r2SCAN+rVV10 predicts that one Xe atom in amorphous Si4O5N2 network (at one cell's bottleneck, in a ring of 7 Si, 2 N and 5 O atoms, centred 1.6 Å from the nearest atom of the undisturbed glass, closest contact Xe to O 2.56 Å, at the transition state) (remark: a learned potential made the glass) has a net Bader charge of the xenon atom of 0.07 e, a max. atomic displ. (host atoms) of 1.27 angstrom and a glass-network distortion energy ΔE_dist of 3.25 eV.
HSE06 gives the Al–Ni complex (Al_Si–Ni_i) in diamond cubic Si (Fd-3m, cubic) (charge 0, spin 1/2, about Cs symmetry, nucleus: Si with 1 Ni at 2.31 Å, 3 Si at 2.34 to 2.37 Å and 1 Al at 2.56 Å, 2.31 Å from the atom with the most spin, mean of 2 alike) (remark: the isotropic part lacks core polarization) an A_iso(²⁹Si) of -5.01 MHz and a ²⁹Si anisotropic HFCC A_aniso (A∥ = A_iso + 2A_aniso) of -11.0 MHz.
rev-vdW-DF2 gives H atom transfer from adsorbed CHNH2 to the Si-terminated TaSi2(10-12) surface, leaving CHNH* (remark: the surface itself rearranges) a N-H bond length in the transition state (breaking bond) of 1.60 angstrom, an abs(ν_imag) at the TS, rigid slab of 1168 cm⁻¹, a q_ads(TS), net Bader charge of -1.45 e and a ΔE_ZPE‡ for the forward reaction of -0.23 eV.
r2SCAN ΔSCF on r2SCAN+rVV10 geometries gives a surface Ti atom (bonded to 2 O and 3 N, and to O of the adsorbate; 1.1 Å below the adsorbate-free surface's top heavy atom; one of 3 alike) beside reacted butanal (turned into C4H9O2 (with OH from the slab, on Ti)) on (111) surface of TiN with a full oxygen overlayer where the next nitrogen layer would lie and hydrogen on every third oxygen atom (coverage 1.08 per nm²) (remark: its lab check passed, but had no case like this; an idealized termination; other products may be lower) a Ti 2p3/2 chemical shift referenced to the substrate's own Ti 2p3/2 line of 0.26 eV, an initial-state Ti 2p3/2 chemical shift referenced to the substrate signal of 0.39 eV and a Ti 2p3/2 core-level shift from the substrate line (final-state part only) of -0.13 eV.